Calculated properties

compound; space group; system; functional; remark; result
the gas-phase dissociation SbMe2(NHtBu) → SbMe2 + NHtBu; -; -; CCSD(T)//ωB97X-D3(BJ); not checked against measurements; BDE(0 K) 2.60 eV
HfO2(-111) (monoclinic, clean surface); -; "C atom (bonded to 3 H and Al; C-Al 1.99 Å) of intact adsorbed AlMe3, adsorbed at a surface density of 0.76 × 10¹⁴ per cm²"; HSE06 ΔSCF on r2SCAN+rVV10 geometries; its lab check passed, but had no case like this; C 1s BE (vs. E_vac of the adsorbate-free surface, one-point calibration to experiment) 288.31 eV
amorphous In-Ga-Zn oxide (In:Ga:Zn = 5:1:6); -; "In atom (neighbours O at 2.06, 2.08, 2.11 and 2.26 Å; nearest metal In at 2.97 Å; 1.98 Å from the defect) at an O vacancy holding one H (charge 0; as H on metal; the missing O was bonded to 2 In and 2 Zn; nearest metals Zn at 1.9 Å, In at 2.0 Å, In at 2.0 Å, Zn at 2.3 Å and Zn at 3.1 Å)"; LAK on r2SCAN geometries; "not checked against measurements; a learned potential made the glass; it may ionize in a larger cell; the isotropic part lacks core polarization; this form is never the stable one in HSE06"; "¹¹⁵In Fermi contact hyperfine coupling 240 MHz; smallest-magnitude eigenvalue of the In-115 hyperfine matrix 223 MHz; principal hyperfine parameter Aii of ¹¹⁵In (second largest in magnitude) 225 MHz; ¹¹⁵In hyperfine interaction along the principal axis of strongest coupling 272 MHz"
monoclinic ZrO2; -; lithium at the zirconium position (Li_Zr), charge -2, spin 1/2, about C1 symmetry, nucleus: O with 3 Zr at 2.05 to 2.20 Å, 2.72 Å from the atom with the most spin; PBEsol on HSE06 geometries; this charge is never the stable one; "isotropic hyperfine interaction with the oxygen-17 nucleus -7.50 MHz; anisotropic ¹⁷O hyperfine coupling constant b (A∥ = a + 2b) -11.6 MHz; N↑ − N↓ in the atom's Voronoi cell 0.073 electrons"
cubic Y2O3; -; interstitial tin diffusion, path: the lowest for long-range travel, charge +4; r²SCAN; "a rival form or path lies close; not checked against measurements"; "activation energy for migration under hydrostatic strain, volume change -1.5% 1.890 eV; activation energy for migration under hydrostatic strain, volume change +1.5% 1.671 eV; minimum hopping barrier among orientations at ε_biaxial = -2% in the (001) plane 1.658 eV; minimum hopping barrier among orientations at ε_biaxial = +2% in the (001) plane 1.171 eV; lowest migration barrier over all orientations with uniaxial stress along [110] giving -1% strain 1.666 eV; lowest migration barrier over all orientations with uniaxial stress along [110] giving +1% strain 1.568 eV"
elementary step CHCHCHCHCHO* + O* → CHCHCHCHCO* + OH* on Pt(111); -; -; rev-vdW-DF2; not checked against measurements; reaction energy relative to isolated adsorbed species, without coadsorbate interactions -0.50 eV
InAl3P4; P-43m; sodium at the indium position (Na_In), ordered phase of the alloy; DD-RSH-CAM; -; "(0/+) thermodynamic transition level above the valence band edge 0.37 eV; (0/+) thermodynamic transition level below the conduction band edge 2.18 eV; (-/0) thermodynamic transition level above the valence band edge 0.81 eV; (-/0) thermodynamic transition level below the conduction band edge 1.74 eV; (2-/-) thermodynamic transition level above the valence band edge 1.19 eV; (2-/-) thermodynamic transition level below the conduction band edge 1.36 eV"
3C-GaP; -; oxygen–hydrogen defect pair (O_P–H_i), charge +1, spin 1/2, about Cs symmetry, nucleus: H with 1 O at 0.99 Å, part of the defect, 2.19 Å from the atom with the most spin; HSE06; this charge is never the stable one; "isotropic ¹H HFCC a_iso -15.8 MHz; ¹H anisotropic hyperfine constant b (A∥ = a + 2b) 22.7 MHz; N↑ − N↓ in the atom's Voronoi cell 0.247 electrons; Ns↑ − Ns↓ in the atom's PAW sphere -0.002 electrons; integrated p spin density inside the atomic PAW sphere 0.016 electrons"
amorphous In-Zn-O with In:Zn = 2:1; -; "In atom (neighbours O at 2.08, 2.10, 2.11, 2.14 and 2.63 Å; H at 1.98 Å; nearest metal In at 3.31 Å; 1.98 Å from the defect) at an O vacancy holding two H (charge +2; as one H on metal and a hydroxyl; the missing O was bonded to 3 In and 1 Zn; nearest metals In at 2.1 Å, In at 2.1 Å, In at 2.6 Å, Zn at 2.9 Å and In at 3.2 Å)"; LAK ΔSCF on r2SCAN geometries; "not checked against measurements; a learned potential made the glass; without the cell's charged background, about 0.2 eV higher per unit of positive charge"; In 3d chemical shift in binding energy, referenced to the average of all In sites in the defect-free film -0.20 eV
a W vacancy near the interface of amorphous Al2O3 on monolayer WSe2; -; 3.2 Å into the monolayer WSe2 from interface 2, at a site bonded to 6 Se, Fermi level at the VBM of monolayer WSe2, against bcc W; r2SCAN+rVV10; "one site in one model; includes a wider rearrangement of the stack; the carrier is trapped on other atoms nearby; not converged with the cell's size; a broken-symmetry spin state; not checked against measurements"; ΔEf, charge state -3 7.68 eV
the reaction CH2C(C)CC* → CHC(C)CC* + H* on Al/Ru-terminated RuAl(110); -; -; optB88-vdW//rev-vdW-DF2; the same calculation in rev-vdW-DF2 missed its lab check; activation energy from the adsorbed reactant 1.17 eV
α-cristobalite SiO2(101) with a single-silanol density of 4.9 nm⁻²; -; gain peak (mostly the O-H stretch of OH bonded to Hf and Si) in the infrared difference spectrum (after less before, reacting groups only, field normal to the surface, 20 cm-1 line width) of the step O-HfBr3* + H2O → O-HfBr2(OH)* + HBr (earlier: HfBr4 binds at O-H and loses Br as HBr), cell covering 1.6 square nanometres; r2SCAN+rVV10; "such values missed their lab check in r2SCAN+rVV10; the product may have lower forms"; harmonic normal-mode frequency 3732 1/cm
CH2C* → CH2* + C* on aluminum/copper-terminated θ-CuAl2(101); -; -; optB88-vdW//rev-vdW-DF2; "the same calculation in rev-vdW-DF2 missed its lab check; the surface itself rearranges"; activation energy from the adsorbed reactant 1.61 eV
hydrolysis of the Si-Si bond in SiH2(SiH3)-SiH3 (a cluster model of silicon) in aqueous solution; -; direct mechanism in pure water, no adduct, 2 extra explicit H2O, alternative to the lowest-energy path found; DLPNO-CCSD(T)/CBS//B3LYP-D4 plus ωB97M-V/SMD solvation; "this method missed its lab check; rough, as a constrained structure stands in for a saddle"; overall free-energy barrier ΔG‡ (25 °C, largest climb from the reactants or any earlier minimum) 177.6 kJ/mol
interstitial F in the subsurface of Si/Ti-terminated TiSi(210); -; axes b < c < a, the most weakly bound atom of an adsorbed layer of 10.3 F atoms/nm² (10 per cell), with the others left on the surface, most stable site 2.15 to 4.3 Å deep; r2SCAN+rVV10 on rescaled rev-vdW-DF2 geometries; "the same calculation in rev-vdW-DF2 missed its lab check on pure metals; reference state: metastable, as a structure with a displaced host atom lies lower"; energy with respect to surface-adsorbed F 2.52 eV
amorphous In-Ga oxide (In:Ga = 1:1); -; "Ga atom (bonded to 4 O and 1 H; to 4 O without the defect; 2.00 Å from the defect) at interstitial H (charge -1; as H on metal; nearest metals Ga at 1.7 Å, Ga at 2.0 Å, In at 3.1 Å, In at 3.1 Å and In at 3.3 Å)"; LAK on r2SCAN geometries; "such values missed their lab check; a learned potential made the glass; usually not the lowest form at this charge"; nuclear quadrupole coupling constant C_Q of ⁷¹Ga 20.9 MHz
aqueous VO(OH)2-OVO(OH)2 + H2O2 reaction (V–O cleaved, etchant O–O bond preserved, V2O5 cluster model); -; 3 additional explicit water molecules, 1 M etchant, pathway in which the metal first binds the incoming group; ωB97M-V/SMD//B3LYP-D4; "this method missed its lab check; the metal has fewer neighbors than in many solids, so may react far more easily than its film; the metal may hold too few waters; ωB97M-V's barriers on metals are below measured ones; forms with a further bridge, which can be much lower, were left out"; "overall free-energy barrier ΔG‡ (25 °C, largest climb from the reactants or any earlier minimum) 42.5 kJ/mol; common logarithm of the transition-state theory (TST) rate per bond per second in 1 molar etchant at 25 °C 5.4"
Si2H6 adsorption on GaN(0001) covered by NH2 on 0.75 and NH3 on 0.25 of the top Ga atoms; -; molecular adsorbate, areal density 0.95 nm⁻²; ωB97M-V//r2SCAN+rVV10; "not checked against measurements; the slab has an unscreened polarization field"; adsorption energy E_ads (negative = exothermic) -0.38 eV
4H-SiC; P63mc; gold at the silicon position (Au_Si), 4H polytype, charge -1, spin 1, on the hexagonal site of Si, about Cs symmetry, nucleus: Si with 4 C at 1.83 to 1.89 Å, 3.16 Å from the atom with the most spin, mean of 2 alike; PBEsol on HSE06 geometries; "the ground state is unsure; the isotropic part lacks core polarization"; "Fermi-contact hyperfine coupling a for silicon-29 6.35 MHz; axial spin-dipolar term b of the ²⁹Si A-tensor (A∥ = a_iso + 2b) 0.14 MHz"
conversion of Ru(acac)2(CO)2* to co-adsorbed Ru(acac)(CO)2* and acac* on Ru(0001) covered beforehand with 7.5 O per nm²; -; 1.59 nm² cell, acac: acetylacetonate; harmonic transition-state theory on optB88-vdW//rev-vdW-DF2; "the same calculation in rev-vdW-DF2 missed its lab check on clean surfaces' barriers; any barrier to entering the layer is left out; only an estimate, as no saddle converged; may be too fast, as any rise to the separated fragments isn't counted"; log10(reaction probability per collision from the gas) at 300 °C, site blocking by the layer ignored 0.0
the reaction 1/2 [Al(N(CH3)2)3]2(g) + 1/3 [CuCl]3(g) → Cu(s) + Al(N(CH3)2)2Cl(g) + 1/2 HN(CH3)2(g) + 1/2 CH3NCH2(g); -; -; RPBE//rev-vdW-DF2; this method missed its lab check, putting depositions too far uphill; "ZPE-uncorrected reaction energy (electronic energies only) -0.09 eV; free energy change of the reaction at 200 °C, 1 bar of each gas -1.18 eV; free energy change of the reaction at 300 °C, 1 bar of each gas -1.39 eV; free energy change of the reaction at 400 °C, 1 bar of each gas -1.60 eV"
Al6Re; Cmcm; oxygen–vacancy defect pair (O_i–V_Al), V_Al(8f); r2SCAN + defect scattering theory; "not checked against measurements; only the initial slope, as a whole at.% may add far less; only metastable, as the same atoms are lower as a pair"; "average residual resistivity per at.% over crystal directions, dilute limit 65.8 μΩ cm per at.%; Δρ0,a/c in the dilute limit 96.8 μΩ cm per at.%; residual resistivity increase per at.% of defects along [010], dilute limit 49.9 μΩ cm per at.%; c-axis residual resistivity per atomic percent in the dilute limit 50.8 μΩ cm per at.%"
gas-phase ligand-exchange reaction Ru(CH3)F4 + Al(CH3)3 → Ru(CH3)2F3 + Al(CH3)2F; -; -; PW6B95-D3(BJ) on a saddle from the learned potential OrbMol-v2; "not checked against measurements; DFT didn't confirm this saddle"; transition-state electronic energy relative to the separated reactants (quartet path) -129.1 kJ/mol
ScAl; Pm-3m; one S atom captured by the Al monovacancy; r²SCAN; not checked against measurements; "log₁₀ cv for 50% S trapping at 100 °C (cv in vacancies per host atom) -20.7; log₁₀ cv for 50% S trapping at 400 °C (cv in vacancies per host atom) -11.9; log₁₀ cv for 50% S trapping at 800 °C (cv in vacancies per host atom) -7.8"
Cu monomer on Al(111) with a quarter of the first-layer atoms replaced by Ta; -; -; PBEsol; "not checked against measurements; the adatom is metastable, as it's lower once it enters or rearranges the surface; the added element's arrangement is assumed"; adatom migration barrier for hopping in the most favourable direction 0.290 eV
zinc-blende SiGe; -; phosphorus–fluorine defect pair (P_Ge–F_i), ordered alloy, q = 0, C3v; RPBE at r2SCAN's lattice; -; "bond length r(F–Si) at the defect centre (64-site cell, one-point Brillouin-zone sampling) 1.832 angstrom; average P–Si bond length (3 bonds of the defect P, 64-site supercell, single k-point) 2.343 angstrom"
MgO; Fm-3m; titanium–vacancy defect pair (Ti_Mg–V_Mg), charge -2, spin 1, about C2v symmetry, nucleus: Ti with 6 O at 2.09 to 2.21 Å, part of the defect and with the most spin; PBEsol on HSE06 geometries; -; N↑ − N↓ in the atom's Voronoi cell 1.563 electrons
MgZn3Se4; P-43m; arsenic at the magnesium position (As_Mg), ordered phase of the alloy; DD-RSH-CAM; -; "zero-phonon energy for hole capture at a centre of charge 0 2.25 eV; structural relaxation energy after a defect of charge 0 captures a hole 0.99 eV; average phonon energy ⟨ħω⟩ for hole trapping at a defect of charge 0 15 meV; lower bound on the electron–phonon coupling strength (Huang–Rhys S) for hole capture at defect charge 0 64.9; classical NMP hole-capture barrier (initial charge state 0) 0.41 eV; PL peak position for radiative hole capture by the 0 charge state 1.27 eV"
the reaction Ni(Me-amd)2* → Ni(Me-amd)* + Me-amd* on Al/Ni-terminated NiAl(110) precovered with 2.4 Me-amd per nm²; -; 1.64 nm² cell, Me-amd: N,N'-dimethylacetamidinate; harmonic transition-state theory on r2SCAN+rVV10//rev-vdW-DF2; "the same calculation in rev-vdW-DF2 missed its lab check on clean surfaces' barriers; an adsorbed state may be short-lived; the barrier may be far too high, as the path may not begin at the reactant's lowest pose; the saddle has no imaginary mode on a rigid slab; may be too fast, as any rise to the separated fragments isn't counted"; "log10 of the rate constant of the forward reaction in s⁻¹ at 200 °C 7.2; log10 of the rate constant of the forward reaction in s⁻¹ at 300 °C 8.5; log10 of the rate constant of the forward reaction in s⁻¹ at 400 °C 9.3"
Ti5Si3; P63/mcm; chromium at the titanium position (Cr_Ti), energetically preferred site among the inequivalent ones; optB86b-vdW on r2SCAN geometries; not checked against measurements; dissolution energy of Cr with elemental bulk Cr and Ti as reference states 0.49 eV
Aurivillius-phase SrBi2Ta2O9; Cmc21; aluminum at the tantalum position (Al_Ta), chemical potentials referenced to the elemental phases; HSE06; "a hybrid suits this metal reservoir poorly; not checked against measurements"; "formation energy with the Fermi level at midgap 3.22 eV; stable charge state q at midgap EF -2 e; ΔEf(q = -2) with the Fermi energy at the VBM 6.98 eV"
an As vacancy with added Cl near the interface of Al2O3 on As-terminated In0.5Ga0.5As(001); -; 1.1 Å into the In0.5Ga0.5As from interface 1, the upper As-terminated (001) face of In0.5Ga0.5As against Al2O3; HSE06; "one site in one model; not checked against measurements"; "passivation energy referenced to molecular Cl2 (negative = exothermic, EF at mid-gap of In0.5Ga0.5As) -2.54 eV; HCl-based passivation reaction energy with 1/2 H2 by-product (negative if exothermic), Fermi energy at mid-gap of In0.5Ga0.5As -1.56 eV"